Computed values

ordered In0.25Ga0.5Al0.25P0.5As0.5 (Pm) by PET-OMAD-S (machine-learned potential) -> mixing energy relative to Ga3AlP2As2 and In3AlP2As2 in the Pm structure 15.73 meV/atom